Within r2SCAN meta-GGA, trigonal PuRhZnO6 in P-31c is found to have a volume of 11.5 Å³/atom. monoclinic Au6ZrY2 in C2/m was studied in r2SCAN meta-GGA, where its volume equals 20.4 Å³/atom. Within r2SCAN meta-GGA, cubic SnFeMo in F-43m is found to have a volume of 16.6 Å³/atom. tetragonal FeCuYBaO5 in P4mm was studied in r²SCAN+U, where its volume equals 12.9 Å³/atom.